{"compound": "aminated m-HfO2(001) (3.8 μ-NH2 and 3.8 μ-OH per nm²)", "system": "reaction N-H* + HfCl4 → N-HfCl3* + HCl at a full inhibitor layer of butanethiol (bound by BuSH + NH2* → C4H9S* + NH3; 3.8 per nm²), less one molecule per cell,, supercell area of 1.06 nm²", "method": "ωB97M-V//r2SCAN+rVV10", "remark": "not checked against measurements; the slab has a lower form", "energy of the separated products relative to the separated reactants [eV]": -0.35}